## Zr(NMe2)4 adsorbed on 4H-SiC(0001), with one H on each top Si atom, coverage 1.02 per nm², intact
r2SCAN+rVV10 results
shortest nonbonded distance from adsorbate H to surface H: 2.33 Å
largest change in Zr-N bond length on adsorption: 0.015 Å

## CoCp2 adsorbed on Si(111), with one CH3 on each top Si atom, molecular adsorbate, areal density 0.87 nm⁻²
r2SCAN+rVV10 results
shortest nonbonded distance from adsorbate H to surface H: 2.32 Å
largest change in Co-C bond length on adsorption: 0.020 Å
largest change in C-C bond length on adsorption: -0.010 Å